Calculated properties

| Crystal | Case | Functional | Remark | Result |
|---|---|---|---|---|
| amorphous Ga-Zn oxide (Ga:Zn = 1:2) | O atom (neighbours Ga at 1.81 Å (which has 4 O), Zn at 1.91 Å (3 O), Zn at 1.93 Å (4 O); 3.91 Å from the defect) at an O vacancy holding one H (charge 0; as H on metal; the missing O was bonded to 1 Ga and 3 Zn; nearest metals Ga at 2.0 Å, Zn at 2.0 Å, Zn at 2.3 Å, Zn at 2.4 Å and Ga at 3.6 Å) | r²SCAN | a learned potential made the glass; this form is never the stable one in HSE06 | spin-up minus spin-down s-electron count in the atomic PAW sphere 0.004 electrons; α minus β p-electron population in the atom's PAW sphere 0.036 electrons |
| low-density a-InGaZnO4 model with ρ = 4.75 g·cm⁻³ | In atom (neighbours O at 2.10, 2.20, 2.21 and 2.22 Å; nearest metal Ga at 3.07 Å; 3.54 Å from the defect) with the most spin in its sphere at interstitial H (charge 0; as a hydroxyl; nearest metals Ga at 2.4 Å, Zn at 2.6 Å, In at 2.7 Å, Ga at 3.2 Å and Zn at 3.2 Å) | r²SCAN | a learned potential made the glass; it may ionize in a larger cell | spin-up minus spin-down s-electron count in the atomic PAW sphere 0.187 electrons; α minus β p-electron population in the atom's PAW sphere 0.089 electrons; spin-up minus spin-down d occupation in the atom's PAW sphere -0.003 electrons |
| amorphous In-Zn mixed oxide with a molar In-to-Zn ratio of 1:5 | H atom (neighbours Zn at 1.67 Å (which has 3 O), In at 2.22 Å (4 O); nearest O at 2.82 and 2.96 Å) at an O vacancy holding one H (charge 0; as H on metal; the missing O was bonded to 2 In and 1 Zn; nearest metals Zn at 2.0 Å, In at 2.1 Å, In at 2.6 Å, Zn at 2.8 Å and Zn at 3.0 Å) | HSE06 on r²SCAN geometries | a learned potential made the glass; it may ionize in a larger cell; this form is never the stable one in HSE06 | spin-up minus spin-down s-electron count in the atomic PAW sphere 0.033 electrons |
| amorphous In-Ga mixed oxide with a molar In-to-Ga ratio of 1:5 | H atom (neighbours Ga at 1.58 Å (which has 4 O); nearest O at 2.60 and 2.62 Å) at an O vacancy with one H 2.1 Å away (charge 0; as H on metal; the missing O was bonded to 3 Ga; the metals nearest to the vacant site are Ga at 1.7 Å, Ga at 2.2 Å, Ga at 2.4 Å, Ga at 3.2 Å and Ga at 3.4 Å) | HSE06 on r²SCAN geometries | a learned potential made the glass; this form is never the stable one in HSE06 | spin-up minus spin-down s-electron count in the atomic PAW sphere 0.008 electrons |
| non-crystalline In–Ga–Zn oxide with [In]:[Ga]:[Zn] = 2:3:1 | In atom (neighbours O at 2.09, 2.11, 2.13, 2.21 and 2.32 Å; nearest metal In at 2.99 Å; 1.93 Å from the defect) at an O vacancy with one H 3.3 Å away (charge 0; as H on metal; the missing O was bonded to 2 In, 1 Ga and 1 Zn; the metals nearest to the vacant site are In at 1.9 Å, In at 2.0 Å, In at 2.6 Å, In at 2.8 Å and Ga at 3.4 Å) | r²SCAN | a learned potential made the glass; this form is never the stable one in HSE06 | spin-up minus spin-down s-electron count in the atomic PAW sphere 0.028 electrons; α minus β p-electron population in the atom's PAW sphere 0.036 electrons; spin-up minus spin-down d occupation in the atom's PAW sphere 0.011 electrons |
| amorphous Ga-Zn mixed oxide with a molar Ga-to-Zn ratio of 5:1 | Ga atom (neighbours O at 1.78, 1.85, 1.86 and 1.88 Å; nearest metal Ga at 3.05 Å; 2.3 Å from the defect) at an O vacancy with two H 3.8 and 4.0 Å away (charge +1; as unbonded H and H on metal; the missing O was bonded to 3 Ga; the metals nearest to the vacant site are Ga at 1.7 Å, Ga at 2.1 Å, Ga at 2.5 Å, Ga at 3.0 Å and Ga at 3.4 Å) | HSE06 on r²SCAN geometries | a learned potential made the glass; this form is never the stable one in HSE06 | spin-up minus spin-down s-electron count in the atomic PAW sphere -0.006 electrons; α minus β p-electron population in the atom's PAW sphere -0.005 electrons; spin-up minus spin-down d occupation in the atom's PAW sphere 0.006 electrons |
| non-crystalline In–Ga–Zn oxide with [In]:[Ga]:[Zn] = 1:1:2 | O atom (neighbours In at 2.12 Å (which has 4 O), In at 2.16 Å (5 O), In at 2.32 Å (5 O), In at 2.40 Å (6 O); 2.87 Å from the defect) at an O vacancy with one H 4.3 Å away (charge 0; as H on metal; the missing O was bonded to 2 In and 2 Zn; the metals nearest to the vacant site are Zn at 1.9 Å, In at 2.1 Å, Zn at 2.2 Å, Zn at 2.6 Å and Zn at 3.2 Å) | LAK on r²SCAN geometries | a learned potential made the glass; it may ionize in a larger cell; this form is never the stable one in HSE06 | spin-up minus spin-down s-electron count in the atomic PAW sphere 0.005 electrons; α minus β p-electron population in the atom's PAW sphere 0.045 electrons |
| amorphous In-Ga-Zn oxide (In:Ga:Zn = 1:3:2) | O atom (neighbours Ga at 1.79 Å (which has 4 O), Zn at 1.93 Å (5 O), In at 2.02 Å (4 O); 2.49 Å from the defect) at an O vacancy with one H 2.4 Å away (charge 0; as H on metal; the missing O was bonded to 2 In, 1 Ga and 1 Zn; the metals nearest to the vacant site are In at 2.0 Å, In at 2.1 Å, Ga at 2.2 Å, Zn at 2.5 Å and Zn at 3.6 Å) | LAK on r²SCAN geometries | a learned potential made the glass; this form is never the stable one in HSE06 | spin-up minus spin-down s-electron count in the atomic PAW sphere 0.004 electrons; α minus β p-electron population in the atom's PAW sphere 0.053 electrons |
| non-crystalline In–Ga–Zn oxide with [In]:[Ga]:[Zn] = 1:4:1 | O atom (neighbours Ga at 1.82 Å (which has 5 O), Zn at 1.90 Å (4 O), In at 2.12 Å (6 O); 4.23 Å from the defect) at an O vacancy holding one H (charge 0; as H on metal; the missing O was bonded to 3 Ga and 1 Zn; nearest metals Ga at 1.7 Å, Ga at 1.9 Å, Ga at 2.5 Å, Zn at 2.7 Å and Ga at 3.6 Å) | LAK on r²SCAN geometries | a learned potential made the glass; it may ionize in a larger cell; this form is never the stable one in HSE06 | spin-up minus spin-down s-electron count in the atomic PAW sphere 0.009 electrons; α minus β p-electron population in the atom's PAW sphere 0.051 electrons |
| non-crystalline In–Ga–Zn oxide with [In]:[Ga]:[Zn] = 3:1:1 | O atom (neighbours Zn at 1.94 Å (which has 4 O), In at 2.13 Å (4 O), In at 2.13 Å (5 O); 3.48 Å from the defect) at an O vacancy holding one H (charge 0; as H on metal; the missing O was bonded to 2 In and 1 Zn; nearest metals In at 1.9 Å, Zn at 2.0 Å, In at 2.5 Å, Ga at 3.3 Å and In at 3.5 Å) | HSE06 on r²SCAN geometries | a learned potential made the glass; it may ionize in a larger cell; this form is never the stable one in HSE06 | spin-up minus spin-down s-electron count in the atomic PAW sphere 0.003 electrons; α minus β p-electron population in the atom's PAW sphere 0.035 electrons |
| non-crystalline In–Ga–Zn oxide with [In]:[Ga]:[Zn] = 4:1:1 | In atom (neighbours O at 2.13, 2.14, 2.14, 2.17 and 2.21 Å; nearest metal In at 3.00 Å; 2.62 Å from the defect) at an O vacancy holding one H (charge 0; as H on metal; the missing O was bonded to 3 In; nearest metals Ga at 2.0 Å, In at 2.3 Å, In at 2.3 Å, In at 2.6 Å and In at 3.7 Å) | r²SCAN | a learned potential made the glass; the structure isn't a minimum in HSE06; it may ionize in a larger cell; this form is never the stable one in HSE06 | spin-up minus spin-down s-electron count in the atomic PAW sphere 0.004 electrons; α minus β p-electron population in the atom's PAW sphere 0.005 electrons; spin-up minus spin-down d occupation in the atom's PAW sphere 0.003 electrons |
| amorphous Ga-Zn mixed oxide with a molar Ga-to-Zn ratio of 2:1 | O atom (neighbours Ga at 1.83 Å (which has 4 O), Ga at 1.83 Å (3 O), Zn at 1.99 Å (4 O); 3.3 Å from the defect) at an O vacancy (charge +1; the missing O was bonded to 2 Ga and 1 Zn; nearest metals Ga at 1.8 Å, Zn at 1.9 Å, Ga at 2.2 Å, Ga at 2.7 Å and Zn at 3.3 Å) | LAK on r²SCAN geometries | a learned potential made the glass; this form is never the stable one in HSE06 | spin-up minus spin-down s-electron count in the atomic PAW sphere 0.006 electrons; α minus β p-electron population in the atom's PAW sphere 0.057 electrons |